V_Si with 2 H atoms added, near the interface of Si3N4 on Si(001), 1.2 Å into the Si from interface 1 / HSE (remark: one site in one model; includes a wider rearrangement of the stack; the carrier is trapped on other atoms nearby; not checked against measurements) / binding energy (positive if bound) relative to 2 free H atoms (charge -1 before and after): 4.99 eV / binding energy (positive if bound) relative to 2 free H atoms (charge -2 before and after): 4.49 eV / binding energy (positive if bound) relative to 2 free H atoms (Fermi level at mid-gap of Si): 6.49 eV / binding energy (positive if bound) relative to 2 free H atoms (Fermi level at the CBM of Si): 5.82 eV
Ga vacancy with added 2 H near the interface of Al2O3 on As-terminated In0.5Ga0.5As(001), 5.4 Å into the In0.5Ga0.5As from interface 1, the upper As-terminated (001) face of In0.5Ga0.5As against Al2O3 / r²SCAN (remark: one site in one model; not checked against measurements) / binding energy (positive if bound) relative to 2 free H atoms (charge -1 before and after): 5.82 eV
a Si vacancy with added 2 H near the interface of HfSiO4 on Si(001), 3.1 Å into the Si from interface 1, the upper (001) face of Si against HfSiO4 / HISS (remark: one site in one model; includes a wider rearrangement of the stack; the defect moves or rebonds away from this site; not checked against measurements) / binding energy (positive if bound) relative to 2 free H atoms (charge 0 before and after): 5.14 eV / binding energy (positive if bound) relative to 2 free H atoms (charge -1 before and after): 5.18 eV / binding energy (positive if bound) relative to 2 free H atoms (Fermi level at the VBM of Si): 5.14 eV / binding energy (positive if bound) relative to 2 free H atoms (Fermi level at mid-gap of Si): 5.14 eV / binding energy (positive if bound) relative to 2 free H atoms (Fermi level at the CBM of Si): 5.14 eV
V_Si with 2 H atoms added, near the interface of Si2N2O on Si(001), 3.5 Å into the Si from interface 1 / r²SCAN (remark: one site in one model; a nearby site is lower; a lower state of another sort isn't counted; a broken-symmetry spin state; includes a wider rearrangement of the stack; not checked against measurements) / binding energy (positive if bound) relative to 2 free H atoms (Fermi level at the CBM of Si): 6.69 eV
N-vacancy–2H complex near the interface of a Si3N4 overlayer on the polar GaN faces, 1.4 Å into the GaN from interface 1, the Ga face, (0001), of GaN against Si3N4 / HISS (remark: one site in one model; a lower state of another sort isn't counted; not checked against measurements) / binding energy (positive if bound) relative to 2 free H atoms (charge -1 before and after): 3.76 eV / binding energy (positive if bound) relative to 2 free H atoms (Fermi level at the CBM of GaN): 3.76 eV
O vacancy decorated with 2 H atoms in the interfacial region of orthorhombic Hf0.5Zr0.5O2(100) on amorphous SiO2, 0.3 Å into the orthorhombic Hf0.5Zr0.5O2 from interface 1 / r²SCAN (remark: one site in one model; its depth differs with its charge; not checked against measurements) / binding energy (positive if bound) relative to 2 free H atoms (charge +2 before and after): 5.06 eV / binding energy (positive if bound) relative to 2 free H atoms (Fermi level at mid-gap of orthorhombic Hf0.5Zr0.5O2): 5.06 eV
an N vacancy with added 2 H near the interface of Al2O3 on GaN(0001), 4.1 Å into the GaN from interface 1, the Ga face, (0001), of GaN against Al2O3 / r²SCAN (remark: one site in one model; not checked against measurements) / binding energy (positive if bound) relative to 2 free H atoms (charge +3 before and after): 5.32 eV / binding energy (positive if bound) relative to 2 free H atoms (charge +2 before and after): 4.08 eV / binding energy (positive if bound) relative to 2 free H atoms (charge +1 before and after): 4.58 eV / binding energy (positive if bound) relative to 2 free H atoms (charge 0 before and after): 4.21 eV / binding energy (positive if bound) relative to 2 free H atoms (charge -1 before and after): 4.22 eV / binding energy (positive if bound) relative to 2 free H atoms (Fermi level at the VBM of GaN): 5.18 eV
N-vacancy–2H complex near the interface of a SiO2 overlayer on the polar GaN faces, 1.3 Å into the GaN from interface 1, the Ga face, (0001), of GaN against SiO2 / HSE (remark: one site in one model; the defect moves or rebonds away from this site; includes a wider rearrangement of the stack; its depth differs with its charge; not checked against measurements) / binding energy (positive if bound) relative to 2 free H atoms (charge +1 before and after): 5.43 eV
N vacancy with added 2 H near the interface of pseudomorphic Al0.25Ga0.75N on GaN(0001), 1.6 Å into the GaN from interface 1, the Ga face, (0001), of GaN against Al0.25Ga0.75N / r²SCAN (remark: one site in one model; its depth differs with its charge; not checked against measurements) / binding energy (positive if bound) relative to 2 free H atoms (charge +2 before and after): 3.75 eV
oxygen vacancy with 2 incorporated hydrogen atoms near the interface of monoclinic HfO2(001) on amorphous SiO2, 2.5 Å into the monoclinic HfO2 from interface 1 / r²SCAN (remark: one site in one model; not checked against measurements) / binding energy (positive if bound) relative to 2 free H atoms (charge +2 before and after): 5.85 eV / binding energy (positive if bound) relative to 2 free H atoms (charge +1 before and after): 5.02 eV / binding energy (positive if bound) relative to 2 free H atoms (charge 0 before and after): 5.73 eV / binding energy (positive if bound) relative to 2 free H atoms (charge -1 before and after): 5.54 eV / binding energy (positive if bound) relative to 2 free H atoms (charge -2 before and after): 5.84 eV / binding energy (positive if bound) relative to 2 free H atoms (Fermi level at mid-gap of monoclinic HfO2): 5.85 eV
an O vacancy with added 2 H near the interface of amorphous Al2O3 on β-Ga2O3(-201), 3.1 Å into the amorphous Al2O3 from interface 1 / HISS (remark: one site in one model; a lower structure may be missing; the passivant doesn't stay bonded at the defect; its depth differs with its charge; not checked against measurements) / binding energy (positive if bound) relative to 2 free H atoms (Fermi level at the VBM of β-Ga2O3): 12.22 eV / binding energy (positive if bound) relative to 2 free H atoms (Fermi level at mid-gap of β-Ga2O3): 6.87 eV
regular As–As bond carrying 2 additional H atoms, near the Al2O3/As-terminated GaAs(001) interface, 1.0 Å into the GaAs from interface 1, the upper As-terminated (001) face of GaAs against Al2O3 / r²SCAN (remark: one site in one model; not checked against measurements) / binding energy (positive if bound) relative to 2 free H atoms (charge 0 before and after): 4.56 eV / binding energy (positive if bound) relative to 2 free H atoms (Fermi level at the VBM of GaAs): 4.56 eV / binding energy (positive if bound) relative to 2 free H atoms (Fermi level at mid-gap of GaAs): 4.56 eV / binding energy (positive if bound) relative to 2 free H atoms (Fermi level at the CBM of GaAs): 4.56 eV